| Compound | Symmetry | Method | Remark | Formation energy [eV/atom] |
|---|---|---|---|---|
| vanadium tungsten oxide (VWO₄) | No. 119 | rev-vdW-DF2 | - | -2.3 |
| Ga₄TeSe₂S | No. 156 | SevenNet-0+D3(BJ) (machine-learned potential) | - | -0.5 |
| indium gallium arsenide (InGaAs₂) | No. 8 | PBE | doubtful: it includes the strain energy of another functional's geometry | -0.3 |
| mercury phosphide (Hg₃P₂) | No. 224 | MACE-MPA-0 (machine-learned potential) | - | 0.5 |
| RuCu | Cmmm | LDA | - | 0.4 |
| Al₂NP | No. 187 | LDA | - | -0.1 |
| Hf4S7Se | R3m | r2SCAN | - | -1.8 |
| cobalt gallium tin sulfide (Co₃GaSnS₂) | No. 166 | PBEsol | - | -0.5 |